DFT results

According to DFT (PBE), the (110) facet of zinc-blende HgSe (F-43m, #216) (4.4 Å thick) has a surface formation energy of 0.09 J m-2. According to DFT (PBEsol), the (11-20) surface of PtSeTe (P3m1) (3.9 Å film) has a surface formation energy of 0.72 J m-2. At the DFT (PBEsol) level, the (001) facet of monoclinic LaTaO4 (11.4 Å thick) (remark: doubtful: it includes the strain energy of another functional's geometry) shows a surface formation energy of 0.94 J m-2. At the DFT (LDA) level, the (110) facet of Mo (Im-3m, #229) (11.0 Å thick) shows a surface formation energy of 3.30 J m-2. In the lab, Mo (Im-3m) shows a mean surface energy of 1.96 J/m² (at melting point). According to LAK, the (010) facet of Bi3SbSeTe5 (Cm, #8) (8.6 Å thick) (remark: doubtful: it includes the strain energy of another functional's geometry) has a surface formation energy of 0.24 J m-2. At the DFT (PBEsol) level, the (100) facet of ordered Si1.5Ge0.5C (C2, #5) (5.0 Å thick) shows a surface formation energy of 1.38 J m-2. According to PET-OMat-S (machine-learned potential), the (11-20) facet of AuAg3 (R-3m, #166) (7.2 Å thick) has a surface formation energy of 0.86 J m-2. At the DFT (PBEsol) level, the (001) surface of C54 TiGe2 (Fddd) (10.9 Å film) shows a surface formation energy of 1.76 J m-2.